{"compound": "Ti3Sb", "space_group": "Cmcm", "method": "r²SCAN", "a-axis length [angstrom]": 5.646, "lattice constant b [angstrom]": 10.52, "c [angstrom]": 4.749, "mass density [g/cc]": 6.248, "average nearest-neighbor distance [angstrom]": 2.765, "avg. distance from Sb to its 12 NNs [angstrom]": 2.935}
{"compound": "CaRhSi", "space_group": "P4/nmm", "method": "r²SCAN", "a-axis length [angstrom]": 4.114, "c [angstrom]": 6.947, "mass density [g/cc]": 4.833, "average nearest-neighbor distance [angstrom]": 2.640, "avg. distance from Rh to its 4 NNs [angstrom]": 2.419}
{"compound": "CdBr2", "system": "sheet, two layers, parallel, Br over a deeper Br", "method": "r²SCAN+D3(BJ)", "a-axis length [angstrom]": 3.987, "average nearest-neighbor distance [angstrom]": 2.788, "thickness between the outermost atoms [angstrom]": 9.488, "center-to-center interlayer distance [angstrom]": 6.338}
{"compound": "La2AuZnSi2", "space_group": "P-6m2", "method": "r²SCAN", "a-axis length [angstrom]": 4.277, "c [angstrom]": 8.764, "mass density [g/cc]": 7.132, "average nearest-neighbor distance [angstrom]": 2.738, "avg. distance from Si to its 3 NNs [angstrom]": 2.469}
{"compound": "HfBiTe", "system": "sheet, bilayer, 180° twist, Te on top of Bi", "method": "r²SCAN+D3(BJ)", "a-axis length [angstrom]": 3.745, "average nearest-neighbor distance [angstrom]": 2.905, "thickness between the outermost atoms [angstrom]": 11.95, "center-to-center interlayer distance [angstrom]": 7.941}
{"compound": "WPd2Au", "space_group": "R-3m", "method": "r²SCAN", "a-axis length [angstrom]": 2.807, "c [angstrom]": 27.65, "mass density [g/cc]": 15.67, "average nearest-neighbor distance [angstrom]": 2.748, "avg. distance from Au to its 12 NNs [angstrom]": 2.857}
{"compound": "HfPdNiGa", "space_group": "F-43m", "method": "r²SCAN", "a-axis length [angstrom]": 6.210, "mass density [g/cc]": 11.46, "average nearest-neighbor distance [angstrom]": 2.689, "avg. distance from Ga to its 8 NNs [angstrom]": 2.689}
{"compound": "Mo4C3", "space_group": "R-3m", "method": "r²SCAN", "a-axis length [angstrom]": 3.096, "c [angstrom]": 28.91, "mass density [g/cc]": 8.716, "average nearest-neighbor distance [angstrom]": 2.115, "avg. distance from Mo to its 3 NNs [angstrom]": 2.120}